When one impact of a neutral 50 eV Ar atom on amorphous SiO₂ surface with a free OH density of 1.4 nm⁻² (angle of incidence 30° (normal = 0°), 1.65 Å from O 0.6 Å below the top and 1.90 Å from Si 1.2 Å below the top, 0 K, depth below the topmost host atom, negative for positions above it) is calculated with r2SCAN molecular dynamics (remark: one trajectory, not a mean; a learned potential made the glass), the Ek(projectile) at t = 348.5 fs is 1.66 eV.
When one impact of a neutral 50 eV Ne atom on bare Si(100), with buckled dimers (p(2×2)) (incident along the normal, aimed at a point 0.1 Å from the highest Si atom, on a line that passes 0.10 Å from Si at the top and 1.82 Å from Si 1.4 Å below the top, slab at 0 K, depths below the host's highest atom, negative above it) is calculated with r2SCAN molecular dynamics (remark: the pseudopotentials make the closest collision's repulsion too low; one trajectory, not a mean), the Ek(projectile) at t = 31.1 fs is 2.04 eV and the Ek(projectile) at t = 45.6 fs is 2.16 eV.
We ran r2SCAN molecular dynamics on one impact of a neutral 25 eV Ar atom on chlorinated monoclinic HfO2(-111), with 2.3 terminal Cl and 6.9 bridging Cl per nm² (incident along the normal, aimed at a point 0.1 Å from the middle of the widest gap between the top atoms, on a line that passes 0.14 Å from O 0.6 Å below the top and 1.89 Å from Hf 0.1 Å below the top, slab at 0 K, depths below the host's highest atom, negative above it) (remark: the total energy wasn't well conserved; one trajectory, not a mean) and found that its Ek(projectile) at t = 39.9 fs is 9.56 eV, its Ek(projectile) at t = 41.8 fs is 7.17 eV, its Ek(projectile) at t = 86.1 fs is 0.71 eV, its Ek(projectile) at t = 158.7 fs is 1.86 eV, its Ek(projectile) at t = 221.7 fs is 2.24 eV and its Ek(projectile) at t = 263.7 fs is 2.26 eV.